Computed values

1. Ia-3 La2O3(110) on P-4m2 AlInP2(112) [zincblende (110)]: r²SCAN+rVV10 with HSE06 band edges valence offset (film less substrate) -2.24 eV, conduction offset (film less substrate) 0.486 eV
2. Fm-3m CaSe(100) on R-3m CuCrO2(1-102): r²SCAN+rVV10 with HSE06 band edges valence offset (film less substrate) 0.287 eV, conduction offset (film less substrate) -0.127 eV
3. orthorhombic BaMgF4(010)/cubic Ca3BiN(110) stack: r²SCAN+rVV10 with HSE06 band edges valence offset (film less substrate) -7.46 eV, conduction offset (film less substrate) 1.29 eV
4. tetragonal CaO2(001)/tetragonal BiOI(001) stack: r²SCAN+rVV10 with HSE06 band edges valence offset (film less substrate) 0.472 eV, conduction offset (film less substrate) 3.57 eV
5. Pnma CaSnO3(010) on Pnma Ca2GeO4(010): r²SCAN+rVV10 with HSE06 band edges valence offset (film less substrate) -0.0673 eV, conduction offset (film less substrate) -1.31 eV
6. rock-salt MgO(100)/spinel ZnRh2O4(100) stack: r²SCAN+rVV10 with HSE06 band edges valence offset (film less substrate) -0.310 eV, conduction offset (film less substrate) 3.45 eV
7. cubic Rb2S(111)/cubic CdTe(110) stack: r²SCAN+rVV10 with HSE06 band edges valence offset (film less substrate) 1.18 eV, conduction offset (film less substrate) 2.85 eV
8. Fm-3m NaCl(100) on Fm-3m SrO(100): r²SCAN+rVV10 with HSE06 band edges valence offset (film less substrate) -2.64 eV, conduction offset (film less substrate) -0.734 eV
9. cubic NaF(100)/tetragonal K2MgH4(001) stack: r²SCAN+rVV10 with HSE06 band edges valence offset (film less substrate) -4.19 eV, conduction offset (film less substrate) 0.0465 eV
10. tetragonal PbClF(001)/tetragonal SnO(001) stack: r²SCAN+rVV10 with HSE06 band edges valence offset (film less substrate) -3.60 eV, conduction offset (film less substrate) 0.441 eV
11. trigonal CaI2(0001)/hexagonal BN(0001) stack: r²SCAN+rVV10 with HSE06 band edges valence offset (film less substrate) -0.111 eV, conduction offset (film less substrate) -1.35 eV
12. monoclinic YNbO4(010)/hexagonal YCuO2(10-10) stack: r²SCAN+rVV10 with HSE06 band edges valence offset (film less substrate) -1.84 eV, conduction offset (film less substrate) -0.582 eV
13. P3221 SiO2(10-10) on Cmcm NaAlF4(010): r²SCAN+rVV10 with HSE06 band edges valence offset (film less substrate) 1.72 eV, conduction offset (film less substrate) 0.295 eV
14. R-3m CuAlO2(01-12) on P63/mmc AgAlO2(10-10): r²SCAN+rVV10 with HSE06 band edges valence offset (film less substrate) 1.50 eV, conduction offset (film less substrate) 2.12 eV
15. tetragonal BiOCl(001)/monoclinic Bi2In4S9(100) stack: r²SCAN+rVV10 with HSE06 band edges valence offset (film less substrate) -1.35 eV, conduction offset (film less substrate) -0.296 eV
16. cubic BaF2(110)/zircon-type ZrSiO4(100) stack: r²SCAN+rVV10 with HSE06 band edges valence offset (film less substrate) -1.50 eV, conduction offset (film less substrate) 0.846 eV